WC run on SrCaO₂ [P4̄m2, No. 115] (remark: doubtful: it includes the strain energy of another functional's geometry) finished: E_mix (ref. CaO and SrO, both F4̄3m) = 12.73 meV atom⁻¹